Calculated properties

The band of the C-C stretch of CH bonded to two C and Ru (mixed with the skeletal bend at Ru bonded to two C and 9 Ru; the 4th highest in wavenumber of 5 such; one mode per cell) at the reacting site after the step RuCp2 → Ru(C5H5)* + C5H5* on bare Ru(0001) (1.0 nm² cell) was studied in r2SCAN+rVV10 (remark: not checked against measurements; the product may have lower forms), where its IIR per cell (E ⊥ surface) equals 1.3 km/mol.
Within r2SCAN+rVV10, the band of the rock of CH2 bonded to C and N (mixed with the rock of CH3 bonded to C; 3 modes per cell) at the reacting site after the step Si-H* + Hf(NEtMe)4 → Si-Hf(NEtMe)3* + HNEtMe on Si(111) with a full monolayer of H in on-top sites (1.2 nm² surface cell) (remark: not checked against measurements; the product may have lower forms) is found to have an IIR per cell (E ⊥ surface) of 0.3 km/mol.
Within r2SCAN+rVV10, the band of the bend of OH bonded to Si (mixed with the Si-O stretch of OH bonded to Si; the higher in wavenumber of 2 such; one mode per cell) at the reacting site after the step O-H* + HfCl4 → O-HfCl3* + HCl on α-cristobalite SiO2(101) with 4.9 single silanols per nm² (1.6 nm² cell) (remark: not checked against measurements; the product may have lower forms) is found to have an IIR per cell (E ⊥ surface) of 52 km/mol.
Within r2SCAN+rVV10, the band of the Al-O stretch of OH bonded to Al and Hf (mixed with the bend of OH bonded to Al and Hf; one mode per cell) at the reacting site after the step O-H* + AlMe3 → O-AlMe2* + CH4 on hydroxylated (-111)-oriented monoclinic HfO2 surface with 2.3 × 10¹⁴ terminal and 2.3 × 10¹⁴ bridging OH per cm² (1.3 nm² surface cell) (remark: not checked against measurements; the product may have lower forms) is found to have an IIR per cell (E ⊥ surface) of 15 km/mol.
The band of the antisymmetric N-H stretch of weakly hydrogen-bonded NH2 bonded to Si (one mode per cell) at the reacting site after the step N-H* + HfCl4 → N-HfCl3* + HCl on β-Si3N4(10-10) surface terminated with 4.5 NH2 and 4.5 NH per nm² (1.3 nm² surface cell) was studied in rev-vdW-DF2 (remark: not checked against measurements; the product may have lower forms), where its IIR per cell (E ⊥ surface) equals 0.0 km/mol.
Within r2SCAN+rVV10, the band of the rock of CH3 bonded to Si (mixed with the antisymmetric Si-C stretch of CH3 bonded to Si; the 2nd highest in wavenumber of 3 such; 2 modes per cell) at the reacting site after the step O-H* + SiMe3(NMe2) → O-SiMe3* + HNMe2 on amorphous InGaZnO4 with 6.9 OH/nm² (1.2 nm² surface cell) (remark: not checked against measurements; one small patch, and a learned potential made the glass; the product may have lower forms) is found to have an IIR per cell (E ⊥ surface) of 15 km/mol.